Calculated properties

| crystal | space group | functional | result | measured |
|---|---|---|---|---|
| Sb3Te2 | P-3m1 | r2SCAN+rVV10 | orientationally averaged coefficient of linear thermal expansion α_L at 300 K from fully quasiharmonic r²SCAN calculations 19.1 ppm/K; proportion of the positive part of the thermal expansion coefficient α at 300 K cancelled by phonons with Grüneisen parameter γ < 0, from r2SCAN with van der Waals corrections 0.00 % | - |
| orthorhombic In4AsP3 | Amm2, No. 38 | DFT-r2SCAN | orientationally averaged coefficient of linear thermal expansion α_L at 300 K from fully quasiharmonic r²SCAN calculations 5.2 ppm/K; percentage of the positive CTE contribution offset by negative-Grüneisen modes at 300 K (r2SCAN) 19 % | - |
| rhombohedral BiSb | R3m, No. 160 | r2SCAN+rVV10 | orientationally averaged coefficient of linear thermal expansion α_L at 300 K from fully quasiharmonic r²SCAN calculations 13.8 ppm/K; percentage of the positive CTE contribution offset by negative-Grüneisen modes at 300 K (r2SCAN) 3 % | - |
| CdInAsS | P3m1 | r2SCAN+rVV10 | orientationally averaged coefficient of linear thermal expansion α_L at 300 K from fully quasiharmonic r²SCAN calculations 5.3 ppm/K; percentage of the positive CTE contribution offset by negative-Grüneisen modes at 300 K (r2SCAN) 32 %; minimum principal CTE α_min at 300 K (r2SCAN) 4.4 ppm/K; maximum coefficient of linear thermal expansion in any direction at 300 K (r2SCAN) 5.6 ppm/K; thermal expansion coefficient along the axis of lowest expansion at 300 K from dispersion-corrected r2SCAN 4.4 ppm/K | - |
| beta-SrSi2 | - | DFT-r2SCAN | orientationally averaged coefficient of linear thermal expansion α_L at 300 K from fully quasiharmonic r²SCAN calculations 17.5 ppm/K; percentage of the positive CTE contribution offset by negative-Grüneisen modes at 300 K (r2SCAN) 0.00 % | - |
| X2-Sc2SiO5 | C2/c | DFT-r2SCAN | orientationally averaged coefficient of linear thermal expansion α_L at 300 K from fully quasiharmonic r²SCAN calculations 5.2 ppm/K; percentage of the positive CTE contribution offset by negative-Grüneisen modes at 300 K (r2SCAN) 13 %; minimum principal CTE α_min at 300 K (r2SCAN) 1.4 ppm/K; maximum coefficient of linear thermal expansion in any direction at 300 K (r2SCAN) 7.9 ppm/K | linear thermal expansion coefficient 6.65 10⁻⁶/K (ceramic, 298 to 1723 K) |
| hexagonal Ba5Bi3 | P63/mcm, No. 193 | r2SCAN+rVV10 | orientationally averaged coefficient of linear thermal expansion α_L at 300 K from fully quasiharmonic r²SCAN calculations 21.6 ppm/K; percentage of the positive CTE contribution offset by negative-Grüneisen modes at 300 K (r2SCAN) 0.00 %; adiabatic temperature change with pressure dT_ad/dP (300 K, r2SCAN with dispersion) 17.97 K/GPa | - |
| orthorhombic CaCo2O4 | Pnma, No. 62 | DFT-r2SCAN | orientationally averaged coefficient of linear thermal expansion α_L at 300 K from fully quasiharmonic r²SCAN calculations 7.3 ppm/K; percentage of the positive CTE contribution offset by negative-Grüneisen modes at 300 K (r2SCAN) 0.00 % | - |
| KLiZnO2 | C2/m | DFT-r2SCAN | orientationally averaged coefficient of linear thermal expansion α_L at 300 K from fully quasiharmonic r²SCAN calculations 21.0 ppm/K; percentage of the positive CTE contribution offset by negative-Grüneisen modes at 300 K (r2SCAN) 0.00 % | - |
| Er4Sb3 | I-43d | r2SCAN+rVV10 | orientationally averaged coefficient of linear thermal expansion α_L at 300 K from fully quasiharmonic r²SCAN calculations 12.6 ppm/K; proportion of the positive part of the thermal expansion coefficient α at 300 K cancelled by phonons with Grüneisen parameter γ < 0, from r2SCAN with van der Waals corrections 0.00 %; classical-limit thermal pressure coefficient (r2SCAN+vdW) 2.68 MPa/K | - |
| gray antimony (Sb) | - | r2SCAN+rVV10 | orientationally averaged coefficient of linear thermal expansion α_L at 300 K from fully quasiharmonic r²SCAN calculations 13.4 ppm/K; proportion of the positive part of the thermal expansion coefficient α at 300 K cancelled by phonons with Grüneisen parameter γ < 0, from r2SCAN with van der Waals corrections 3 % | linear thermal expansion coefficient 10.8 10⁻⁶/K (mean, mostly over 0-100 C) |
| MgZn2BeO4 | I-42m | DFT-r2SCAN | orientationally averaged coefficient of linear thermal expansion α_L at 300 K from fully quasiharmonic r²SCAN calculations 5.1 ppm/K; percentage of the positive CTE contribution offset by negative-Grüneisen modes at 300 K (r2SCAN) 10 % | - |
| tetragonal CrGeO4 | I41md, No. 109 | DFT-r2SCAN | orientationally averaged coefficient of linear thermal expansion α_L at 300 K from fully quasiharmonic r²SCAN calculations 5.8 ppm/K; percentage of the positive CTE contribution offset by negative-Grüneisen modes at 300 K (r2SCAN) 0.00 % | - |
| tetragonal SnO | - | r2SCAN+rVV10 | orientationally averaged coefficient of linear thermal expansion α_L at 300 K from fully quasiharmonic r²SCAN calculations 20.6 ppm/K; percentage of the positive CTE contribution offset by negative-Grüneisen modes at 300 K (r2SCAN) 0.00 %; product of the modulus of elasticity E and the squared mean coefficient of linear thermal expansion at 300 K from r2SCAN with van der Waals corrections 21.7 J/(m³ K²) | - |
| orthorhombic Sc3AlSi2 | Cmcm, No. 63 | DFT-r2SCAN | orientationally averaged coefficient of linear thermal expansion α_L at 300 K from fully quasiharmonic r²SCAN calculations 9.8 ppm/K; percentage of the positive CTE contribution offset by negative-Grüneisen modes at 300 K (r2SCAN) 0.00 % | - |
| M-type GdTaO4 | C2/c, No. 15 | DFT-r2SCAN | orientationally averaged coefficient of linear thermal expansion α_L at 300 K from fully quasiharmonic r²SCAN calculations 8.9 ppm/K; percentage of the positive CTE contribution offset by negative-Grüneisen modes at 300 K (r2SCAN) 0.00 % | - |
| hexagonal PaSc | P-6m2, No. 187 | r2SCAN+rVV10 | orientationally averaged coefficient of linear thermal expansion α_L at 300 K from fully quasiharmonic r²SCAN calculations 9.1 ppm/K; percentage of the positive CTE contribution offset by negative-Grüneisen modes at 300 K (r2SCAN) 0.00 %; product of the modulus of elasticity E and the squared mean coefficient of linear thermal expansion at 300 K from r2SCAN with van der Waals corrections 8.5 J/(m³ K²) | - |
| spinel Y2MgTe4 | - | DFT-r2SCAN | orientationally averaged coefficient of linear thermal expansion α_L at 300 K from fully quasiharmonic r²SCAN calculations 8.1 ppm/K; percentage of the positive CTE contribution offset by negative-Grüneisen modes at 300 K (r2SCAN) 19 % | - |
| orthorhombic HfZr2C3 | Immm, No. 71 | DFT-r2SCAN | orientationally averaged coefficient of linear thermal expansion α_L at 300 K from fully quasiharmonic r²SCAN calculations 6.0 ppm/K; percentage of the positive CTE contribution offset by negative-Grüneisen modes at 300 K (r2SCAN) 0.00 % | - |
| sodalite-type Ca4Al6O13 | - | DFT-r2SCAN | orientationally averaged coefficient of linear thermal expansion α_L at 300 K from fully quasiharmonic r²SCAN calculations 1.5 ppm/K; percentage of the positive CTE contribution offset by negative-Grüneisen modes at 300 K (r2SCAN) 63 % | - |
| Mg2Si | Fm-3m | DFT-r2SCAN | orientationally averaged coefficient of linear thermal expansion α_L at 300 K from fully quasiharmonic r²SCAN calculations 14.5 ppm/K; percentage of the positive CTE contribution offset by negative-Grüneisen modes at 300 K (r2SCAN) 0.00 % | linear thermal expansion coefficient 14.8 10⁻⁶/K (CaF2 type) |
| Hf2AlN MAX phase | - | r2SCAN+rVV10 | orientationally averaged coefficient of linear thermal expansion α_L at 300 K from fully quasiharmonic r²SCAN calculations 7.0 ppm/K; percentage of the positive CTE contribution offset by negative-Grüneisen modes at 300 K (r2SCAN) 0.00 %; maximum coefficient of linear thermal expansion in any direction at 300 K (r2SCAN) 7.1 ppm/K; minimum principal CTE α_min at 300 K (r2SCAN) 6.6 ppm/K; thermal expansion coefficient along the axis of lowest expansion at 300 K from dispersion-corrected r2SCAN 6.6 ppm/K | - |
| InAlO3 | P63/mmc | DFT-r2SCAN | orientationally averaged coefficient of linear thermal expansion α_L at 300 K from fully quasiharmonic r²SCAN calculations 5.5 ppm/K; percentage of the positive CTE contribution offset by negative-Grüneisen modes at 300 K (r2SCAN) 2 %; minimum principal CTE α_min at 300 K (r2SCAN) 2.5 ppm/K; maximum coefficient of linear thermal expansion in any direction at 300 K (r2SCAN) 6.8 ppm/K | - |